Task: estimate the ωB97M-V//r²SCAN+rVV10 with a CCSD(T) cluster correction result for the reaction O-H* + O-Sb(NMe2)2* → (O)2Sb(NMe2)* + HNMe2 (later ligand exchange; following O-H* + Sb(NMe2)3 → O-Sb(NMe2)2* + HNMe2; the grafted Sb is bonded to one O of the surface) on amorphous SiO2 with 4.1 OH per nm² (1.45 nm² cell) (remark: r2SCAN+rVV10 missed its lab check on barriers; may be largely strain; one patch of a glass that a learned potential made).
Answer: activation barrier 0.29 eV, reverse barrier (from the adsorbed products) 0.27 eV and overall barrier (largest rise from any state to a later one, desorption included) 0.91 eV